| Crystal | Space group | Method | Mean Bader atomic volume of titanium [Å^3] | Mean Bader atomic volume of carbon [Å^3] | Mean Bader atomic volume of oxygen [Å^3] |
|---|---|---|---|---|---|
| Ti₃CO | C2/c, No. 15 | DFT (r2SCAN) | 11.5 | 13.1 | 10.6 |